Calculated properties

According to optB88-vdW, PtCu3 in P2/m has an electronic density of states near the Fermi level (within about 0.2 eV) of 0.377 states/eV per atom and an average Fermi velocity of 6.570 10⁵ m/s.

According to RPBE, MnHgSSe in P3m1 (at 2 GPa) (remark: doubtful) has an electronic density of states near the Fermi level (within about 0.2 eV) of 0.057 states/eV per atom and a spin polarisation near the Fermi level of 10.31 %.

According to GGA-PBEsol, As₃Co₂Ni₂P in Pmm2 (at 15 GPa) has an electronic density of states near the Fermi level (within about 0.2 eV) of 0.553 states/eV per atom.

At the GGA-PBEsol level, MnTe in P63/mmc (remark: not the ground state; doubtful) shows an electronic density of states near the Fermi level (within about 0.2 eV) of 1.005 states/eV per atom, an average Fermi velocity of 3.385 10⁵ m/s and a spin polarisation near the Fermi level of -35.11 %.